surface reaction MoO₂(NH₃)(ads) → MoO₂(ads) + NH₃(ads) on Mo/N-terminated β-Mo₂N(001) by r2SCAN+rVV10//rev-vdW-DF2 (remark: this method puts whole depositions too far uphill; the program warned about an electronic state) → reaction energy with each species adsorbed separately -0.09 eV
the reaction CH3N(CH2)CH3* → N(CH3)2* + CH2* on Al-terminated Al3Ta(110) by rev-vdW-DF2 → breaking C-N bond distance at the TS 2.37 Å, modulus of the imaginary harmonic frequency of the transition structure on a rigid slab 252 1/cm, Bader charge on the adsorbate in the transition state (net) -1.42 e, ΔZPE‡ (forward) -0.15 eV
B1 MgO, diffusion of interstitial sodium, path: the lowest for long-range travel, charge +1 by r2SCAN (remark: a rival form or path lies close; not checked against measurements) → pressure derivative of the migration barrier, dE_m/dP 2.0 Å3, minimum ∂E_m/∂ε_biax over orientations, (001) plane, tensile strain positive -325 meV/%, rate of change of the diffusion barrier with equibiaxial tensile strain in the (001) plane, highest value over orientations 118 meV/%, minimum strain derivative of the migration barrier over orientations, uniaxial stress along [110] (tensile strain positive) -174 meV/%, largest (most positive) strain coefficient of the migration energy among orientations, under uniaxial tension along [110] 56 meV/%
HfZrO4 (space group Pc), Al on Zr's site, polar orthorhombic phase, Hf and Zr in alternate (001) planes, charge +1, spin 1, about C1 symmetry, nucleus: O with 2 Hf at 2.02 to 2.21 Å and 1 Zr at 2.15 Å, 2.65 Å from the atom with the most spin by HSE06 (remark: a lower, rearranged state exists) → PAW-sphere p spin population of the atom 0.053 electrons
reactant complex of the gas-phase ligand exchange Rh(C2H4)2Cp + AlCl3 → Rh(C2H4)2Cl + AlCpCl2, multiplicity = 1 by PBE0-D3(BJ)//ωB97X-D3(BJ) (remark: not checked against measurements) → ΔH_298 with respect to the isolated reactants -112.6 kJ mol⁻¹
beta-Ga₂O₃, Vac_O–C_O, charge +1, spin 1/2, on the O site with 3 Ga at a mean 1.91 Å and the O site with 4 Ga at a mean 2.01 Å, about Cs symmetry, nucleus: Ga with 4 O at 1.82 to 1.86 Å, 4.47 Å from the atom with the most spin, mean of 2 alike by PBEsol on HSE06 geometries (remark: this charge is never the stable one; the isotropic part lacks core polarization) → gallium-69 contact hyperfine constant 28.8 MHz, ⁶⁹Ga anisotropic hyperfine parameter b (A∥ = a + 2b) 1.90 MHz
an O vacancy with added 2 H near the interface of amorphous HfO2 on amorphous InGaZn4O7, 1.0 Å into the amorphous HfO2 from interface 1 by HSE06 (remark: one site in one model; shallow levels aren't counted; the passivant doesn't stay bonded at the defect; the defect moves or rebonds away from this site; its depth differs with its charge) → Fermi-level-independent charge state in the band gap of amorphous InGaZn₄O₇ 4 e
single Cu adatom at a close-packed step of fcc Co(100) by transition-state theory on RPBE (remark: the same calculation in r2SCAN+rVV10 missed its lab check on barriers; the prefactor is assumed, and may be tenfold off) → frequency per pathway of exchange descent at the step edge at 25 °C 0.0027 s⁻¹, frequency per pathway of exchange descent at the step edge at 100 °C 2.8 s⁻¹, frequency per pathway of exchange descent at the step edge at 250 °C 7700 s⁻¹, frequency per pathway of exchange descent at the step edge at 400 °C 620000 s⁻¹
hydroxylated monoclinic ZrO2(-111), with 4.5 bridging OH per nm², O atom (bonded to H and C, and to Zr of the surface; donating an H bond to O) of intact adsorbed HCOOH, coverage 0.75 per nm² by HSE06 ΔSCF on r2SCAN+rVV10 geometries (remark: its lab check passed, but had no case like this; at best metastable, as a reacted form is lower; a bond of the surface opens) → O 1s core-level binding energy (CLBE, from the surface's pre-adsorption vacuum level, aligned to one measured peak) 537.32 eV, ΔBE(O 1s) vs. the substrate peak 2.69 eV
amorphous InGaZnO4 (cooled at 3 K/ps), O atom (bonded to 3 In and 1 Zn at 2.05 to 2.15 Å), defect-free, quenched sample 8 by r2SCAN (remark: such values missed their lab check; a learned potential made the glass) → C_Q(¹⁷O) -2.74 MHz, asymmetry η_Q of the quadrupole coupling tensor 0.79
InAs (F-43m) with Mg on 6.25% of the In sites (1.1×10²¹ cm⁻³), periodic array of neutral dopants, at the undoped r2SCAN+rVV10 lattice, no spin-orbit coupling by LAK on r2SCAN geometries (remark: not checked against measurements) → ΔE_V on doping (host-core aligned) 0.050 eV, unfolded spectral weight of the valence band maximum 99 %, Mg-projected weight of the valence-band edge 0.5 %, shift of the conduction band minimum on doping, referenced to the host atomic cores 0.187 eV, spectral weight retained by the conduction band edge 96 %, magnesium character of the conduction band edge 0.9 %
wurtzite BeO (space group P63mc), Hf on Be's site, charge +2, no free-carrier scattering, averaged over directions by r2SCAN + T-matrix and Boltzmann transport (remark: this method missed its lab check on dopants that give free carriers; the defect's scattering is probably a little low; rough, as an atom is too loosely held to be harmonic) → lattice thermal conductivity at room temperature for a defect concentration of 1 × 10¹⁷ cm⁻³ 352 W/m·K, lattice thermal conductivity at room temperature for a defect concentration of 1 × 10¹⁸ cm⁻³ 340 W/m·K, κ_L at room temperature with 1 × 10¹⁹ defects/cm³ 278 W/m·K, lattice heat conductivity for 1 × 10²⁰ defects per cubic centimetre at room temperature 120 W/m·K, lattice thermal conductivity (LTC) with 1 × 10^21 defects/cm^3 at room temperature 23.3 W/m·K
rutile GeO₂, F_O defect, lowest-energy structure taken separately for each charge by r2SCAN (remark: not checked against measurements) → V_rel (q = +1, E_F = VBM) 1.7 Å3, relaxation volume in charge state +1 with the Fermi level at the conduction band minimum 10.0 Å3, gradient of formation energy against tensile biaxial strain, (001) plane, charge +1, p-type limit (E_F at VBM) -34 meV/%, strain sensitivity of the charged-state formation energy at the VBM, q = +1, uniaxial tensile stress along [100], signed per unit tensile strain -9 meV/%
gas-phase dissociation PdCp(OH) → Pd(OH) + Cp by B2GP-PLYP-D3(BJ)//ωB97X-D3(BJ) (remark: not checked against measurements; a ground state's spin is unsure) → dissociation energy at 0 K 2.38 eV
zircon-type HfO₄Si, Bi_Hf defect by r2SCAN with HSE06 band edges + a polaron self-interaction correction (remark: spin-orbit coupling matters here, and is left out; may be too deep; a charge may not be stable; the host's gap may be too narrow; this method missed its lab check) → (0/-) level relative to the valence band maximum 2.13 eV, (0/-) level's depth below the conduction band minimum 5.11 eV
amorphous In-Ga oxide (In:Ga = 1:5), Ga atom (bonded to 5 O at 1.88 to 1.93 Å), defect-free, quenched sample 1 by HSE06 on r2SCAN geometries (remark: such values missed their lab check; a learned potential made the glass) → C_Q(⁷¹Ga) -12.7 MHz